[PBE] MnCuAs [Pmm2], +0.5% biaxial strain in the (001) plane: magnetic moment = 0.95 μB per atom
[r2SCAN] ordered In₀.₈Al₀.₂As [R3m]: length of lattice vector a = 4.258 Å, unit cell dimension c = 52.18 Å, D_calc = 5.233 g cm⁻³, mean nearest-neighbor separation = 2.583 Å, shortest As–neighbor distance in the first coordination shell = 2.450 Å, first-shell As bond distance (max.) = 2.657 Å
[PBE] GaAs, sheet (remark: doubtful): density of states within about 0.2 eV of the Fermi energy = 0.096 states/eV per atom
[PBEsol] Ni₄Pt₃Fe₅ [Pm], -2.4% biaxial strain in the (001) plane: first-shell Fe bond distance (max.) = 2.725 Å, strain component in the direction normal to (001) = 2.181 %
[PBEsol] Sr2SnRuO6 [I4/m]: D_calc = 6.435 g cm⁻³, mean nearest-neighbor separation = 2.108 Å, length of lattice vector a = 5.587 Å, unit cell dimension c = 8.117 Å, average Ru-site bond length (6 nearest neighbors) = 1.991 Å
[PET-MAD-S 1.6 (machine-learned potential)] antiperovskite AlLa₃C, +3% biaxial strain in the (001) plane, other dimensions held: strain-induced change in total energy = 23.29 meV atom⁻¹, mean in-plane stress (negative in compression) = 4.144 GPa
[PBEsol] NiW₂ [Fm3̄m] (remark: without LO-TO splitting): maximum zone-center phonon frequency (no LO-TO splitting) = 187 cm⁻¹
[MACE-MPA-0+D3(BJ) (machine-learned potential)] In₂GeSiO₇ [Cm]: atomic volume = 12.7 Å³ per atom
[LDA] Mo₄WZrN₆ [P3m1], +3% uniaxial strain along [1-100]: calculated electronic band gap = 0.00 eV
[PBEsol] Ni₃PtRu₃Ge₄ [P3m1]: density of states within about 0.4 eV of the Fermi energy = 0.716 states/eV per atom
[PW91] GaSe, sheet: electron effective mass = 0.15 mₑ
[PBE] ordered Ta₀.₅Nb₀.₅Al₅ [P312], +2.25% biaxial strain in the (0001) plane, other dimensions held (remark: doubtful): density of states within about 0.4 eV of the Fermi energy = 0.484 states/eV per atom